{"compound": "Ir(CH2CHCH2)3 adsorbed on Ir(211) precovered with 2.2 CH2CHCH2 per nm²", "system": "1.82 nm² cell", "method": "rev-vdW-DF2", "sum of net atomic Bader charges over the adsorbate [e]": -0.40, "ΔWF on adsorption [eV]": -0.26, "highest unscaled harmonic adsorbate frequency ω_max [cm^-1]": 3121}
{"compound": "SiH3SiH2 on Si-precovered (13.4 nm⁻²) Ni-terminated δ-Ni2Si(100), b<a<c", "system": "1.05 nm² cell", "method": "rev-vdW-DF2", "remark": "the surface itself rearranges", "sum of net atomic Bader charges over the adsorbate [e]": 0.07, "ΔWF on adsorption [eV]": -0.28, "highest unscaled harmonic adsorbate frequency ω_max [cm^-1]": 2151}
{"compound": "EtOH adsorbed on Si(111), with one F on each top Si atom", "system": "coverage 0.87 per nm², intact", "method": "r2SCAN+rVV10", "remark": "an idealized termination; some Bader basins are ill defined", "adsorbate charge state from Bader charge analysis (net charge, electron gain negative) [e]": 0.04}
{"compound": "CN on Si-terminated IrSi(011) (cell axes b < a < c) pre-covered with 15.3 Si/nm²", "system": "1.57 nm² cell", "method": "rev-vdW-DF2", "remark": "the layer is metastable", "sum of net atomic Bader charges over the adsorbate [e]": -0.86, "ΔWF on adsorption [eV]": 0.37, "highest unscaled harmonic adsorbate frequency ω_max [cm^-1]": 2161}